First-principles data

a hexagonal gadolinium oxide(0001) slab (film 11.9 angstroms in thickness) was studied in PET-OMat-S (machine-learned potential), where its surface formation energy equals 0.70 J/m².
ordered K0.5Rb0.5H in P4/mmm, no. 123 was studied in PBE0@PBE, where its calculated maximum gap around the Fermi energy equals 4.561 eV and its calculated ε(lowest unoccupied) − ε(highest occupied) equals 4.561 eV.
Within PBE, a neutral Se monovacancy in S2 Se2 Ta1 W1 in P-6m2, no. 187 (24-atom simulation cell, with respect to the elemental phases) (remark: doubtful: it includes the strain energy of another functional's geometry) is found to have a ΔEf of 2.88 eV.
Bi2 Ga1 In1 O6 in R3, no. 146 was studied in PBE, where its K0 equals 129 GPa.
Within SevenNet-l3i5 (machine-learned potential), S substituting for F in rock-salt sodium fluoride in Fm-3m, no. 225 (site fraction 1/16) is found to have a substitution energy of 5.74 eV.
The (010) surface of BaNCSCl in P21/m (4.6 Å film) was studied in PET-OMAD-S+D3(BJ) (machine-learned potential), where its surface formation energy equals 0.36 J/m².
Within RPBE, a neutral H interstitial in ordered Na0.5Li0.5C in C2, no. 5 (calculated in a cell of 24 atoms) is found to have a total spin moment ms of the cell of 1 Bohr magnetons and a largest atomic spin magnetic moment of 0.703 Bohr magnetons.
Neutral Sb on the S site (site 1 of 4) in K1 P2 S7 Sb1 in C2, no. 5 (calculated in a cell of 33 atoms) was studied in AM05, where its total spin moment ms of the cell equals 1 Bohr magnetons and its largest atomic spin magnetic moment equals 0.684 Bohr magnetons.
CdAg5In2 in I4/mmm was studied in PBEsol (remark: doubtful: the cell and its end members may not have kept one structure), where its mixing enthalpy with respect to Pm-3m Ag3In and Pm-3m Cd3In equals -5.296 meV atom⁻¹.
Within LDA, an Al1 Cu2 Ti3(010) slab in Pmmn, no. 59 (film 8.3 angstroms in thickness) is found to have a vacuum work function of 4.35 eV.
A (110)-oriented film of Li (lithium) (≈11-Å-thick layer) was studied in PBE, where its electronic density of states near the Fermi level (within about 0.2 eV) equals 0.524 states/eV per atom.
ZnSnO3 (zinc metastannate) in C2/m, no. 12 was studied in PBE (remark: doubtful), where its ε∞ (isotropic average) equals 5.089.
Within PET-OMat-S (machine-learned potential), C3 N3 Nb1 Ti5 in Cm, no. 8 is found to have a K0 of 257 GPa.
Within PBEsol, Ge (germanium) in P6_3/mmc, no. 194 (remark: doubtful: the k-mesh, or the interpolation on it, may be too coarse) is found to have a cell length a of 2.977 Å and a length of lattice vector c of 9.622 Å.
Within PBE, the (010) surface of InGaAl2S6 in Cm (7.4 Å film) (remark: doubtful: it includes the strain energy of another functional's geometry) is found to have a surface formation energy of 0.47 J/m².
Within revPBE, the (111) surface of CaCd3 in Pm-3m (10.5 Å film) is found to have a vacuum work function of 2.81 eV.
Within r2SCAN, a (010) slab of MoP2 (molybdenum diphosphide) in Cmc2_1, no. 36 (film 16.8 angstroms in thickness) (remark: doubtful: it includes the strain energy of another functional's geometry) is found to have a surface formation energy of 1.36 J/m².
C5 Mo4 Ti4 in Cm, no. 8 was studied in PBE, where its cell length a equals 10.41 Å, its unit cell dimension b equals 6.093 Å and its length of lattice vector c equals 6.050 Å.
Within MACE-MPA-0 (machine-learned potential), AlBSbAs in Pm is found to have a G_Hill of 28.66 GPa, a polycrystalline Young's modulus (Hill) of 76.23 GPa, a frequency of the highest optical mode at Γ in the computed cell of 451.6 1/cm, a mixing enthalpy with respect to R3m B2SbAs and R3m Al2SbAs of 144.2 meV atom⁻¹, a Poisson's ratio (Voigt–Reuss–Hill average) of 0.330 and a calculated Vickers hardness (empirical relation) of 4.327 GPa.
Within PBE0@PBE, the (100) surface of GaB2As3 in Imm2 (7.2 Å film) is found to have a calculated smallest direct gap of 1.882 eV.
gamma-molybdenum monocarbide in P-6m2, no. 187 was studied in PBE, where its electronic density of states near the Fermi level (within about 0.4 eV) equals 0.231 states/eV per atom, its direction-averaged Drude plasma frequency equals 4.154 eV, its bare in-plane plasma frequency ωp,ab equals 4.322 eV, its free-carrier plasma energy in the c direction equals 3.794 eV, its directionally averaged resistivity–mean free path product equals 16.61 10⁻¹⁶ Ω m² and its ab-plane ρ × λ equals 15.53 10⁻¹⁶ Ω m².
Within HSE06, an isolated sheet of Cu2 S2 Se2 W1 in Cmm2, no. 35 (1-layer) is found to have a calculated E_gap of 2.25 eV.
Within LDA, an isolated sheet of Pt1 S4 Sn1 in C2/m, no. 12 (2-layer slab) is found to have a calculated E_gap of 0.90 eV.
The (100) surface of Zn5S2Se3 in I-4m2 (8.0 Å film) was studied in PBE+D4, where its electron affinity χ equals 3.66 eV.
spinel cadmium indate in Fd-3m, no. 227 was studied in PBE, where its electron effective mass equals 0.15 m_e.
I substituting for Se (next to 1 Bi and 2 Sb) in a sheet of Bi1 Sb1 Se2 Te1 (site fraction 1/8) was studied in PBEsol (remark: doubtful), where its vacuum work function equals 4.64 eV.
Within PBEsol, alpha-PbO2-type silica is found to have a hole effective mass (harmonic mean over directions) of 1.011 m_e.
Within PBE, Zr4PtPd3SiGe3 in Pm is found to have a formation energy per atom of -0.97 eV per atom.
Nb substituting for Mo (next to 6 Se) in Mo1 Se1 Te1 in P-6m2, no. 187 (site fraction 1/8) was studied in LDA (remark: doubtful: it includes the strain energy of another functional's geometry), where its substitution energy equals -0.79 eV.
an ordered Zr0.5Ti0.5Si(100) slab in Pmn2_1, no. 31 (film 3.7 angstroms in thickness) was studied in LDA, where its vacuum work function equals 4.28 eV.
Within PBEsol, La4 Pb1 Sn2 in I-42d, no. 122 is found to have a cell volume per atom of 32.6 A^3/atom.
Within BLYP, a neutral Sc monovacancy (site 2 of 2) in Al1 Ga1 S6 Sc2 in R3, no. 146 (calculated in a cell of 30 atoms) (remark: doubtful: the moment doesn't fit the electron count, so bands are partly filled on this k-mesh) is found to have a total spin moment ms of the cell of 1.877 Bohr magnetons and a largest atomic spin magnetic moment of 0.283 Bohr magnetons.